DFT results

According to BEEF-vdW, hexagonal perovskite barium nickel trioxide has a calculated widest gap near the Fermi level of 1.304 eV and a calculated gap between filled and empty levels of 1.304 eV.

According to RS-DDH, a neutral Cl vacancy in AlCl3 [R-3] (32-atom cell) has a calculated widest gap near the Fermi level of 3.422 eV, a calculated gap between filled and empty levels of 3.337 eV, a net spin moment of the cell of 1 μB and a largest spin moment on one atom of 0.115 μB.